Computed values

The (100) surface of Fe3Ni7 (C2/m) (12.4 Å film) was studied in DFT-PBEsol, where its specific surface energy equals 2.71 J m⁻².